Simulation summary

crystal, case, functional, "distance from the Cu atom to its nearest neighbour, S (charge +1) [Å]"
galena (lead monosulfide), Cu_i defect, DD-RSH-CAM, 2.44